[GW (G0W0@r²SCAN)] BCNa (P-6m2): theoretical energy gap = 1.15 eV
[r2SCAN] MgOY(401) (Cmce): work function Φ = 3.01 eV
[r2SCAN] Y5MnGa3 (P63/mcm): magnetic moment per atom = 0.00 Bohr magnetons per atom
[r2SCAN] In2KSc3Se6 (Cmcm): mean atomic volume = 25.7 Å3/atom
[r2SCAN] Sr2Nb2SiO7 (P21): mean atomic volume = 13.6 Å3/atom
[r2SCAN] As4Hf8PtTe8 (R-3m): bulk modulus K = 66 GPa
[r²SCAN+U] Na2Ni3O7 (P63/m): magnetic moment per atom = 0.00 Bohr magnetons per atom
[HSE06] BaNaO6SbZr (R-3): theoretical direct band gap = 5.26 eV
[r²SCAN+rVV10] GaLiO2(0001) (P-3m1): depth of the valence band maximum below the vacuum level in semilocal DFT = 6.22 eV, electron affinity χ from a semilocal functional = 4.30 eV
[r2SCAN] C6Hf7O2(0001) (P-3m1): surface energy per unit area = 0.03 J/m²
[PBE0] Ca24Mg7O32Pt (C2/m): formation energy per atom = -2.81 eV/atom
[r²SCAN+rVV10] CaPbTe2 (I41/amd): theoretical energy gap = 1.73 eV
[HSE06+D3] O3PdSe (P21/m): magnetic moment per atom = 0.00 Bohr magnetons per atom
[r²SCAN+U] O4SnTi (Pmma): theoretical energy gap = 2.70 eV
[r2SCAN] CSi (Pnnm): calculated density = 3.19 g/cc, ΔE vs. competing phases = 41 meV per atom, cohesive energy Ec = 6.40 eV/atom [experimental value: CSi (phase not stated): cohesive energy = 6.15 eV per atom; CSi (α (hexagonal), P63mc): density = 3.21 g/cm³]
[r²SCAN+rVV10] HgNa2Se4Si (I-4): mean atomic volume = 27.3 Å3/atom
[r2SCAN] ReV2(101) (I4/mmm): surface energy per unit area = 3.61 J/m²
[r2SCAN] GaLiSe2(100) (Pna21): surface energy per unit area = 0.44 J/m²
[HSE06] BiCsO6W (Pnma): theoretical energy gap = 2.64 eV
[r²SCAN+rVV10] Te4Zr (P4/mcc): formation energy per atom = -0.66 eV/atom
[r²SCAN+rVV10] AgIn3Sb2Te2(001) (P-4m2): surface energy per unit area = 0.29 J/m²
[r²SCAN+rVV10] Cd7(BF4)2S6 (P1), (001) surface: surface energy per unit area = 0.12 J/m²
[r²SCAN+rVV10] O16ReTc3Tl2 (P1): calculated density = 5.57 g/cc, ΔE vs. competing phases = 29 meV per atom, cohesive energy Ec = 4.95 eV/atom
[r2SCAN] AgB4Mo4Sb (I-42m): mean atomic volume = 12.9 Å3/atom